Simulation summary

Bi adsorbed on free-standing monolayer 1T-ZrSe2
functional: r2SCAN+rVV10
remark: not checked against measurements
binding energy of the free neutral atom to the sheet (positive if bound): 0.72 eV

clean RuAl(110), C atom (bonded to 3 H and O) of intact adsorbed MeOH, coverage 1.00 per nm²
functional: RPBE ΔSCF on r2SCAN+rVV10 geometries
remark: its lab check passed, but had no case like this
C 1s binding energy (referenced to the Fermi level, calibrated to one measured line): 286.52 eV

gas-phase dissociative electron attachment e⁻ + TMCTS → C4H15O4Si4 (SMILES C[Si]1O[SiH](C)O[SiH](C)O[SiH](C)O1) + H⁻, parent molecule: 2,4,6,8-tetramethylcyclotetrasiloxane
functional: PBE0-D3(BJ)//ωB97X-D3(BJ)
remark: not checked against measurements
reaction threshold energy from thermochemistry at 0 K: 3.25 eV

electron-induced dipolar dissociation (DD) of an isolated BaH molecule into Ba⁺ and H⁻
functional: r2SCAN-D4//ωB97X-D3(BJ)
remark: not checked against measurements
reaction threshold energy from thermochemistry at 0 K: 6.66 eV

(0001) face of alpha-quartz SiO2 bearing 9.7 geminal silanols per square nanometer, etch step (*O)SiF3 + NH3(g) → *OH + SiF3(NH2)(g) (NH3 breaking the last Si-O back bond; once the site has reacted with 1 HF), 1.44 nm² cell
functional: rev-vdW-DF2//r2SCAN+rVV10
remark: not checked against measurements
reactant adsorption energy (negative if bound): -0.77 eV
reaction energy from separated reactants to separated products: 0.73 eV
energy of the separated products relative to the separated reactants for the best site found: 0.36 eV
reaction energy from separated reactants to adsorbed products: -0.07 eV

O* + NH3* → OH* + NH2* on Al-terminated Al3Ta(110)
functional: rev-vdW-DF2
remark: this method missed its lab check
activation barrier with respect to the separately adsorbed reactants: 0.46 eV

hydroxylated monoclinic HfO2(-111) with terminal and bridging OH densities of 2.3 and 2.3 nm⁻² respectively, band of the Hf-Cl stretch of Cl bonded to two Hf (one mode per cell) at the reacting site after the step O-H* + O-HfCl3* → (O)2HfCl2* + HCl (earlier: HfCl4 binds at O-H and loses Cl as HCl), 1.3 nm² cell
functional: rev-vdW-DF2
remark: the product may have lower forms
average length of the stretching bonds: 2.385 angstrom

a 5-atom Pt cluster on Mo(110), lowest form found, unreacted with the surface
functional: PBEsol
remark: the same calculation in r2SCAN+rVV10 missed its lab check
cluster binding energy per atom vs. separated adatoms on the surface (positive = bound): 0.22 eV
dissociation energy for loss of one atom as an isolated adatom: 0.36 eV
energy per atom above the bulk-metal reference: -0.70 eV
fragmentation energy, N → 3 + 2 atoms, both fragments adsorbed: 0.56 eV

iPr-amd adsorbed on Co/Si-terminated CoSi(100), iPr-amd: N,N'-diisopropylacetamidinate
functional: rev-vdW-DF2
shortest N-Co distance (adsorbate N, surface Co): 1.94 angstrom
shortest N-Si distance (adsorbate N, surface Si): 1.83 angstrom
length of the longest C-C bond within the adsorbed species: 1.53 angstrom
longest C–N bond in the adsorbed species: 1.49 angstrom

Ta impurity at the Σ7 (21-30)[0001] symmetric tilt grain boundary in hexagonal close-packed Ru, substituting on the most open Ru site, one solute atom per 0.61 nm²
functional: r²SCAN
remark: this method missed its lab check
segregation energy from substitutional solution in bulk ruthenium (negative when the solute is bound): -1.02 eV

Si–N bond cleavage in Si(CH2SiH3)(OH)2-NHSiH3 (a cluster model of SiCN) by HF together with H3O⁺ in aqueous solution, 3 further explicit waters, etchant at 1 mol/L, its parts already together, associative path
functional: ωB97M-V/SMD//B3LYP-D4
remark: this method missed its lab check; the change with temperature is unreliable; ωB97M-V's Si-N barriers are far below those from measured etch rates
ΔG‡ at 80 °C (maximum rise in G from the reactants or any prior minimum): 33.5 kJ/mol
log10 of the Eyring rate constant per bond (s⁻¹) at 80 °C and 1 M preassociated etchant: 7.9

Si0.5Ge0.5(100), with OH on each dimer's Si and H on its Ge, on alternate sides of the row, etch step (*Ge)(*GeH)(*Si)Si(OH) + H2O(g) → (*GeH)(*Si)Si(OH)2 + *GeH (H2O breaking the Si-Ge back bond), at the Si that starts bonded to O at 1.66, Si at 2.36, Ge at 2.39 and Ge at 2.47 Å, whose 2.39 Å bond breaks, 1.22 nm² cell
functional: r2SCAN+rVV10
remark: not checked against measurements; one random arrangement of the alloy
reactant adsorption energy (negative if bound): -0.70 eV
E_rxn (product minus isolated reactants): -0.34 eV
reaction energy ΔE at the best site identified (product minus isolated reactants): -0.42 eV

electron-attachment-induced fragmentation of vapor-phase MoO2ClBr into MoO2Cl⁻ and neutral Br
functional: ωB97M-V//ωB97X-D3(BJ)
remark: not checked against measurements; a ground state's spin is unsure
reaction threshold energy from thermochemistry at 0 K: 0.83 eV

one Hf atom on freestanding single-layer h-BN with an isolated N monovacancy
functional: rev-vdW-DF2 on r2SCAN+rVV10 geometries
remark: the same calculation in r2SCAN+rVV10 missed its lab check; a lower state that displaces an atom of the sheet isn't counted
binding energy at the most stable site, relative to the free atom (positive = bound): 3.81 eV
energy at the most stable site relative to an adatom on the pristine sheet: -3.03 eV

underdense amorphous InGaZnO4 of density 5.24 g/cm³, In atom (bonded to 4 O; 3.97 Å from the defect) at an O vacancy holding one H (charge +1; as H on metal; the missing O was bonded to 2 Ga and 1 Zn; nearest metals Ga at 1.8 Å, Ga at 2.1 Å, Zn at 2.7 Å, In at 3.6 Å and In at 3.9 Å)
functional: LAK on r2SCAN geometries
remark: such values missed their lab check, which had only other elements; a learned potential made the glass
¹¹⁵In nuclear quadrupole coupling constant (C_Q): 276 MHz

an extra N atom in amorphous W2N, mean over cells, no tunneling
functional: RPBE + harmonic transition-state theory on rescaled r2SCAN geometries and vibrations
remark: not checked against measurements; the glass itself settled at a site, which makes this unsure; the glass itself settled at a saddle, which makes this unsure; leaves out a cell with no converged saddle; exchange with the host's own atoms wasn't searched, and may be easier; for H in metallic glasses such barriers are mostly above the measured ones; a learned potential made the glass; may be off by several orders of magnitude
log₁₀ D (D in m²/s) at 25 °C: -47.1
log₁₀ D (D in m²/s) at 100 °C: -39.0
log₁₀ D (D in m²/s) at 400 °C: -24.5